Computed values

At the r2SCAN+rVV10 with HSE06 band edges level, a bromine dopant on a phosphorus site in ordered InAs0.25P0.75 (P-43m) (an ordered alloy, in the growth that favours it most, with chemical potentials relative to the elements of -1.27 eV for Br and -0.5 eV for P) (remark: not checked against measurements) shows a defect formation energy of the +2 charge state for EF at the valence band edge of -0.41 eV and a formation energy with the Fermi level at midgap of 0.73 eV. According to r2SCAN+rVV10, polar Pca2₁ Hf0.5Zr0.5O2 containing Sr on 3.12% of cation sites together with compensating O-site vacancies on 1.56% of O sites (clamped to the polar phase's (111) plane at -2% biaxial strain, in its own lowest orientation, one quasi-random Zr16Hf15SrO63 cell) has an effective coordination number of oxygen of 3.4 and an average bond length lav of O of 2.123 Å. According to PBEsol ΔSCF on r2SCAN+rVV10 geometries, a C atom (bonded to 3 H and C; one of 2 alike) of intact adsorbed Mg(EtCp)2 on OH-terminated α-cristobalite SiO2(101) bearing 4.9 single Si–OH groups per square nanometer (coverage 0.61 per nm²) (remark: not checked against measurements) has a core-level C 1s binding-energy shift (relative to C bonded to 3 H and C in gaseous Mg(EtCp)2, a mean over 2 such atoms) of -0.86 eV. At the GGA-PBEsol level, interstitial Au in rutile GeO2 (P42/mnm) (in the lowest form on its migration path) (remark: not checked against measurements) shows a lowest principal value of the elastic dipole tensor for q = +1, EF = E_VBM (positive = expansive) of 29.6 eV, an intermediate principal value of the elastic dipole tensor (positive = expansive) for charge state +1, Fermi level at the VBM of 37.5 eV and a highest elastic dipole principal value for the defect with charge +1, Fermi level at the top of the valence band (expansion positive) of 38.2 eV. At the r²SCAN level, a Zn atom (bonded to 4 O; 2.40 Å from the defect) at interstitial H (charge +1; as a hydroxyl; nearest metals Zn at 2.4 Å, Ga at 2.4 Å, Ga at 2.6 Å, Zn at 2.6 Å and Ga at 2.8 Å) in Ga-Zn-O in the amorphous phase (Ga:Zn at. ratio 2:1) (remark: not checked against measurements; a learned potential made the glass; includes a lasting rearrangement of the glass; without the cell's charged background, about 0.2 eV higher per unit of positive charge; with the core hole its sign may differ) shows a ΔEB(Zn 1s, initial state) with respect to the pristine-film Zn average of -0.36 eV and an initial-state zinc 1s core-electron binding energy minus that of the same atom without the defect of 0.08 eV. At the r2SCAN+rVV10 level, In-substituted Pbca ZrO2 (antipolar orthorhombic), In/(all cations) = 6.25%, compensating O vacancy site fraction = 1.56% (clamped to the polar phase's (111) plane at 0% biaxial strain, in its own lowest orientation, one quasi-random Zr30In2O63 cell) shows an effective coordination number of indium of 6.3, an average bond length lav of In of 2.186 Å, an effective coordination number of zirconium of 6.8, an average bond length lav of Zr of 2.149 Å, an effective coordination number of oxygen of 3.4 and an average bond length lav of O of 2.149 Å. At the r²SCAN level, a Zn atom (bonded to 4 O; 3.97 Å from the defect) at an O vacancy holding two H (charge +2; as one H on metal and a hydroxyl; the missing O was bonded to 4 Zn; nearest metals Zn at 1.8 Å, Zn at 1.9 Å, Zn at 2.1 Å, Zn at 2.4 Å and Zn at 3.4 Å) in Ga-Zn-O in the amorphous phase (Ga:Zn at. ratio 1:2) (remark: not checked against measurements; a learned potential made the glass; without the cell's charged background, about 0.2 eV higher per unit of positive charge; with the core hole its sign may differ) shows a ΔEB(Zn 1s, initial state) with respect to the pristine-film Zn average of 0.27 eV and an initial-state zinc 1s core-electron binding energy minus that of the same atom without the defect of 0.10 eV. According to TASK on r2SCAN geometries, 3C-SiC (F-43m) with Be on 1.56% of the Si sites (7.6×10²⁰ cm⁻³) (periodic array of neutral dopants, at the undoped r2SCAN lattice, site symmetry 3m, no spin-orbit coupling) (remark: not checked against measurements; another form is close in energy, and other methods may prefer it; its carriers are neither clearly free nor bound) has a CBM shift upon doping, with host-core alignment of 0.075 eV, an unfolded spectral weight of the conduction band minimum of 99 %, a Be share of the CB edge of 0.3 % and an energy of the minority-spin conduction band edge relative to the majority-spin edge of 0.003 eV. According to RPBE//rev-vdW-DF2, the reaction Mo(CH2CHCH2)Cp(CO)2* → Mo(CH2CHCH2)(CO)2* + (Cp)* on Mo(110) precovered with 4.6 O per nm² (1.75 nm² cell) (remark: the barrier may be too high, as the path starts above the reactants' lowest state; any barrier to entering the layer is left out; DFT didn't follow the whole path) has a TS energy vs. gas-phase reactant of 0.73 eV. According to rev-vdW-DF2, HI decomposition (HI* → H* + I*) over O-modified Ru(0001) with 11.8 O adatoms per nm² (1.02 nm² cell) (remark: this method missed its lab check on clean surfaces' barriers; the saddle is mainly another motion than the bond's breaking) has a forward barrier Ea,fwd, referenced to the adsorbed reactant of 0.23 eV and a reverse activation energy relative to the separately adsorbed products of 1.00 eV. According to RPBE//r2SCAN+rVV10, the removal of one surface atom as Zr(g) on ZrN(100) + 4.8 S/nm² (adsorbed on the bare surface) (0.84 nm² cell) (remark: not checked against measurements; a rebuilt layer, which a real surface needn't reach; an upper bound) has an E_removal (easiest site found, any ligands from the surface) of 7.94 eV. At the HSE06-D3(BJ)//r2SCAN+rVV10 level, the reaction Si-H* + MgCp2 → Si-C5H5* + MgH(C5H5) (ligand's swap with surface hydrogen) on Si(100)-(2×1):H (one H per dimer atom) (1.18 nm² cell) (remark: its k-points omit Γ, so the gap may be too wide) shows a calculated thin-slab band gap including surface states before the reaction of 2.12 eV, a vacuum-aligned highest occupied eigenvalue of the initial slab of -5.50 eV, a lowest unoccupied orbital energy of the unreacted slab on the vacuum scale of -3.38 eV, a calculated gap between the highest occupied and lowest unoccupied levels of the thin slab at the transition state (surface states included) of 2.07 eV, a calculated thin-slab Eg including surface states after reaction and desorption of any gaseous byproduct of 2.12 eV and a slab HOMO energy vs. vacuum after reaction (any gas-phase product removed) of -5.42 eV. According to r²SCAN, an O atom (neighbours Ga at 1.83 Å (which has 4 O), Ga at 1.83 Å (2 O), Zn at 2.00 Å (4 O); 2.89 Å from the defect) at an O vacancy holding one H (charge 0; as H on metal; the missing O was bonded to 1 Ga and 2 Zn; nearest metals Zn at 1.6 Å, Zn at 1.8 Å, Ga at 2.2 Å, Zn at 3.3 Å and Ga at 3.3 Å) in low-density amorphous InGaZnO4 (5.53 g/cm³) (remark: a learned potential made the glass; this form is never the stable one in HSE06) has an atomic s spin population ρs in the PAW sphere of 0.005 electrons and a p-orbital spin population in the atom's PAW sphere of 0.071 electrons. At the harmonic transition-state theory on RPBE//rev-vdW-DF2 level, the reaction AlH(Cp)* → AlH* + (Cp)* on Al/Ru-terminated RuAl(110) (remark: an adsorbate's ring lies on the surface, and has nearly left its metal) shows a log10 k_fwd (s⁻¹) at 200 °C of 9.2, a log10 k_fwd (s⁻¹) at 300 °C of 10.1 and a log10 k_fwd (s⁻¹) at 400 °C of 10.7. According to r2SCAN-D4/SMD//B3LYP-D4, the aqueous oxidation of the Zn-S bond of Zn(OH)(H2O)2-SH (a cluster model of ZnS) by Br2 (3 further explicit waters, etchant at 1 mol/L, multistep oxidation) (remark: this method missed its lab check; in ωB97M-V/SMD it lies below a neighboring minimum, so is no barrier from that side; includes the metal's uptake of water; the metal may hold too few waters) has a ΔG(TS2) vs. separated reactants (Br–Br cleavage, 2 H transfers, 25 °C) of -57.7 kJ/mol. At the RPBE on rescaled r2SCAN geometries level, the V_Ta–O complex in Ta4N5 (I4/m) (O next to 3 Ta and 1 N, host N displaced off the lattice sites, including the vacancy's formation, O taken from H2O with release of H2, removed Ta referred to the pure element) (remark: not checked against measurements) shows a dissolution energy neglecting zero-point vibrations of 4.58 eV and an energy of solution corrected for zero-point vibrations using r2SCAN frequencies of 4.37 eV.